Calculated properties

Crystal  Symmetry  Method  Result
NbSe2S  P21/m  r2SCAN+rVV10  L* 69; a* 1; CIE 1976 b* coordinate 9; CIELAB chroma C* 9
Mo3InTe3  P63/m  r2SCAN+rVV10  density of states at the Fermi energy 0.062 per eV per atom